When Al2Ga3N3As2 (C2) is calculated with HSE06, the volume is 14.9 Å³/atom.
We ran PBEsol on ErV8B6 (Pm) (distant pair) and found that its shortest distance between the two Er atoms is 5.037 Å.
We ran HISS+SOC on Sr4Rh2Au2CN (I4/mmm) and found that its volume is 22.3 Å³/atom.
When the (010) face of InGaSe3 (Cc) (11.9 Å thin film) is calculated with HISS, the electron affinity is 4.29 eV.